First-principles data

Compound, System, Theory, Remark, Mean ICOHP of the intact back bonds to N before the modification (surface Ga bonded to 1 Br of the added atoms) [eV], Mean ICOHP of the intact back bonds to N after the modification (surface Ga bonded to 1 Br of the added atoms) [eV]
"GaN(10-10), initially unterminated, after 4.1 N/nm² were exchanged for 3 Br each", lateral cell area of 0.99 nm², r2SCAN+rVV10, "a rebuilt layer, which a real surface needn't reach; from a provisional projection", -6.00, -6.00